DFT results

With r²SCAN+rVV10, we obtain for the reaction Si-O + HF → Si-F + H-O of one molecule with one Si-O bond in organosilicate glass (SiCOH) with two methyl groups to three Si (modelled as Si27C18O45H54) (at one 1.64 Å bond picked for a low product, with the attacked Si bonded to 3 O and 1 C, and the leaving O to 2 Si at an angle of 134° to the bond, in the product) (remark: the glass is a bond-switching model) a distance between the attacked Si and the leaving O of 3.52 Å, a distance of the molecule's fluorine atom from the attacked silicon atom of 1.62 Å, a r(F_mol···H_transferred) of 1.94 Å and a d(O_leaving–H_transferred) of 0.97 Å.